First-principles data

InGaZnO4 (amorphous, 6.9 surface OH per nm²), surface Ga atom (bonded to 4 O, and to S of the adsorbate; 2.4 Å below the adsorbate-free surface's top heavy atom) beside intact adsorbed EtSH, 0.86 nm⁻² coverage by r²SCAN ΔSCF on r²SCAN+rVV10 geometries (remark: its lab check passed, but had no case like this; one small patch, and a learned potential made the glass; the surface is metastable, as it has a lower form; its calibration, in a metal, may not carry over) → Ga 2p3/2 XPS peak position on a binding-energy scale zeroed at the adsorbate-free surface's vacuum level and calibrated with one measured line 1122.18 eV